| compound | system | theory | remark | Ti–Cl distance in the transition state, breaking bond [Å] | magnitude of the imaginary vibrational wavenumber at the saddle point, slab kept rigid [cm-1] | net atomic Bader charges summed over the adsorbate in the transition state [e] | zero-point energy correction to the forward activation energy [eV] |
|---|---|---|---|---|---|---|---|
| the reaction TiCpCl3* → TiCpCl2* + Cl* on Al-terminated Al3Ti(110) precovered with 17.1 H per nm² | 1.4 nm² cell | rev-vdW-DF2 | the layer rearranges into a higher form than its reference, and a lower one may exist; the search may have missed a lower arrangement of the layer | 3.53 | 47 | -1.16 | -0.01 |